Formula & Space group & Method & DOS within ~0.2 eV of E$_F$ [states/eV per atom] & Average Fermi velocity [10⁵ m/s] \\
\hline
HfW & Pm-3m, no. 221 & DFT-LDA & 1.487 & 5.264 \\